Simulation summary

Within DFT (r2SCAN), VTaSi in Pnma is found to have a room-temperature resistivity of 25.3 μΩ cm.
IrTaSi in F-43m was studied in r2SCAN+rVV10, where its ΔEf equals -0.81 eV atom⁻¹.
Within r2SCANh, ZnBe4C5N10 in P4_2/mmc is found to have an average volume per atom of 15.0 A^3/atom.
Within DFT (r2SCAN), Ti2ScB2N2 in P-3m1 is found to have a phonon-limited resistivity at 300 K along the most conductive direction (r2SCAN, with any spin-orbit correction) of 17.65 μΩ cm.